CaY2BeO5 in Pna21 by r2SCAN => crystal density 5.08 g/cc, E_hull (compound itself excluded from the hull) 27 meV atom⁻¹, cohesive energy E_c 6.65 eV atom⁻¹
Eu2PdGe in Amm2 by r2SCAN+rVV10 => crystal density 7.86 g/cc, E_hull (compound itself excluded from the hull) 49 meV atom⁻¹, cohesive energy E_c 4.07 eV atom⁻¹, electronic density of states at the Fermi level N(E_F) 0.80 per eV per atom
α-phosphorus sesquisulfide in Pnma by r2SCAN+rVV10 => crystal density 2.13 g/cc, E_hull (compound itself excluded from the hull) 4 meV atom⁻¹, cohesive energy E_c 3.50 eV atom⁻¹; vs measured: density 2.03 g/cm³ (290 K, flotation)
LaMn2P2 in I4/mmm by r2SCAN => crystal density 5.57 g/cc, E_hull (compound itself excluded from the hull) 9 meV atom⁻¹, cohesive energy E_c 4.48 eV atom⁻¹, electronic density of states at the Fermi level N(E_F) 0.45 per eV per atom
K3InAs2 in Ibam by r2SCAN+rVV10 => crystal density 3.21 g/cc, E_hull (compound itself excluded from the hull) -21 meV atom⁻¹, cohesive energy E_c 2.53 eV atom⁻¹
Sr2CdAs2 in Cmc21 by r2SCAN => crystal density 5.01 g/cc, E_hull (compound itself excluded from the hull) -77 meV atom⁻¹, cohesive energy E_c 3.23 eV atom⁻¹
HfMoSi in Pnma by r2SCAN => crystal density 10.19 g/cc, E_hull (compound itself excluded from the hull) -64 meV atom⁻¹, cohesive energy E_c 6.32 eV atom⁻¹, electronic density of states at the Fermi level N(E_F) 0.38 per eV per atom
Zr8V15SbO56 in R3 by r2SCAN => crystal density 2.96 g/cc, E_hull (compound itself excluded from the hull) 15 meV atom⁻¹, cohesive energy E_c 6.29 eV atom⁻¹
Heusler ScCu2In in Fm-3m by r2SCAN => crystal density 7.40 g/cc, E_hull (compound itself excluded from the hull) 9 meV atom⁻¹, cohesive energy E_c 3.91 eV atom⁻¹, electronic density of states at the Fermi level N(E_F) 0.36 per eV per atom
Zr4ReO3(PO4)(P2O7)3 in P1 by r2SCAN => crystal density 3.36 g/cc, E_hull (compound itself excluded from the hull) 63 meV atom⁻¹, cohesive energy E_c 6.07 eV atom⁻¹
PbBiO(AsO4) in C2/m by r2SCAN => crystal density 7.86 g/cc, E_hull (compound itself excluded from the hull) 14 meV atom⁻¹, cohesive energy E_c 4.16 eV atom⁻¹
Er2MgSe4 in Pnma by r2SCAN+rVV10 => crystal density 5.93 g/cc, E_hull (compound itself excluded from the hull) 28 meV atom⁻¹
Rb3Na(O2)4 in I-42m by r2SCAN+rVV10 => crystal density 3.12 g/cc, E_hull (compound itself excluded from the hull) 50 meV atom⁻¹, cohesive energy E_c 3.12 eV atom⁻¹
W15MnB16 in C2 by r2SCAN => crystal density 15.08 g/cc, E_hull (compound itself excluded from the hull) 15 meV atom⁻¹, cohesive energy E_c 7.30 eV atom⁻¹, electronic density of states at the Fermi level N(E_F) 0.37 per eV per atom
brucite magnesium hydroxide by r2SCAN => crystal density 2.42 g/cc, cohesive energy E_c 4.28 eV atom⁻¹; vs measured: density 2.368 g/cm³ (brucite, CdI2 type, 299 K, X-ray density), cohesive energy 2005.9 kJ/mol (enthalpy of atomisation at 298 K)
SrGe(PO4)2 in C2/m by r2SCAN => crystal density 3.97 g/cc, E_hull (compound itself excluded from the hull) -23 meV atom⁻¹, cohesive energy E_c 5.48 eV atom⁻¹